1. HfPd6In (P4/mmm): rMS-RPBEl ΔEf -0.7 eV/atom
2. GaLiMn2O4 (#121): MACE-MPA-0 (machine-learned potential) (remark: not the ground state) bulk modulus K 94 GPa